DFT results

According to r2SCAN+rVV10, a Hf atom (in Cl2HfO; bonded to O and 2 Cl, and to 2 O of the surface) of the adsorbed product of the step O-HfCl3* + O → O-HfOCl2* + Cl (earlier: HfCl4 binds at O-H and loses Cl as HCl) on OH-terminated α-cristobalite SiO<sub>2</sub>(101) bearing 4.9 single Si–OH groups per square nanometer (areal coverage of 0.61 per square nanometer) (remark: the product may have lower forms) has a Hf-O bond distance of 1.97 Å, a length of the shortest hafnium–chlorine bond of 2.34 Å, a maximum Hf–Cl bond length of 2.38 Å, a minimum Hf–O bond distance to the substrate of 1.92 Å, a maximum Hf–O bond distance to the substrate of 2.29 Å and a vertical distance above the highest heavy atom of the adsorbate-free surface of 1.2 Å.